{"formula": "IrTi8Al15O40", "sg": "P1, triclinic", "case": "(1-20) face", "xc": "DFT-r2SCAN", "surface energy per unit area [J m⁻²]": 1.28}